Crystal & Symmetry & System & Functional & Remark & Result \\
\hline
wurtzite GaN & P63mc & Ge on N's site, charge 0, spin 1/2, about C1 symmetry, nucleus: Ga with 4 N at 1.93 to 1.95 Å, 5.0 Å from the atom with the most spin & r2SCAN on HSE06 geometries & - & ⁶⁹Ga quadrupole coupling constant -6.79 MHz; local spin population from Voronoi analysis 0.007 electrons \\
monoclinic gallia & - & N substitutional on O neighboring the Ga vacancy, charge -1, spin 1/2, on the Ga site with 4 O at a mean 1.84 Å and the O site with 3 Ga at a mean 1.87 Å, about C1 symmetry, nucleus: Ga with 6 O at 1.93 to 2.05 Å, 2.9 Å from the atom with the most spin & HSE06 & this charge is never the stable one & ⁶⁹Ga quadrupole coupling constant -7.24 MHz; η_EFG 0.65; local spin population from Voronoi analysis 0.004 electrons; atomic s spin population ρs (PAW sphere) 0.001 electrons; p-orbital spin population in the atom's PAW sphere 0.001 electrons; d-orbital spin population in the atom's PAW sphere 0.002 electrons \\
InGaZnO4 (indium gallium zinc oxide) & P2/m & interstitial F atom, Ga and Zn ordered in rows, charge 0, spin 1/2, about Cs symmetry, nucleus: Ga with 5 O at 1.90 to 2.00 Å, 2.0 Å from the atom with the most spin & DD-PBE0 on HSE06 geometries & - & ⁶⁹Ga quadrupole coupling constant 10.5 MHz; local spin population from Voronoi analysis -0.012 electrons \\